Computed values

Compound & Symmetry & Case & Functional & Rigid separation energy (at a rigid opening of 0.15 Å) [J/m²] & Rigid separation energy (at a rigid opening of 0.3 Å) [J/m²] & Rigid separation energy (at a rigid opening of 0.45 Å) [J/m²] & Rigid separation energy (at a rigid opening of 0.6 Å) [J/m²] & Rigid separation energy (at a rigid opening of 0.8 Å) [J/m²] & Rigid separation energy (at a rigid opening of 1.05 Å) [J/m²] \\
\hline
copper & Fm-3m, cubic & cleavage along the (100) plane, interlayer spacing 1.79 Å at the cleavage plane & r2SCAN & 0.101 & 0.345 & 0.665 & 1.014 & 1.471 & 1.976 \\